Computed values

According to HSE06, monoclinic Sn3HfSSe7 in Cm, #8 has a calculated band gap of 0.55 eV.

At the r²SCAN level, MnFe4Al3 in P4/mmm (-2% uniaxial strain along [001]) (remark: doubtful: it relaxed to a cell whose proportions differ from the given one's by over 8%) shows a volume of 12.7 Å³/atom.

At the PBEsol level, Lu4Sb2BiAs in R-3m (R-3m order with 40% unlike pairs) shows a density of states within about 0.4 eV of the Fermi level of 0.182 states/eV per atom.

At the PBEsol level, tetragonal La2Bi2In2O (lanthanum bismuth indium oxide) in I4/mmm, #139 shows an elastic constant C33 of 114.5 GPa, an elastic constant C44 of 4.55 GPa, a Poisson's ratio (Hill average) of 0.376, a longitudinal speed of sound in a polycrystal of 2.839 km/s, a transverse speed of sound in a polycrystal of 1.268 km/s and an elastic Debye temperature of 139.7 K.